YAlO3 (Pnma); HSE06 hybrid DFT; computed min. direct gap 7.36 eV
anti-CdCl2-type Cs2O; r²SCAN+rVV10; ΔHf -1.2 eV per atom [expt.: formation enthalpy = -346 kJ/mol (anti-CdCl2 type)]